{"formula": "solute oxygen at the asymmetric (8 -9 1 5)/(4 -3 -1 -15) interface between two hcp ruthenium grains misoriented by 86°", "case": "lowest-lying configuration found, 1.93 solute atoms nm⁻²", "xc": "RPBE", "remark": "not checked against measurements; the solute changed the boundary's structure", "segregation energy from its most stable site in bulk Ru (negative if bound) (mean per solute atom) [eV]": -2.60}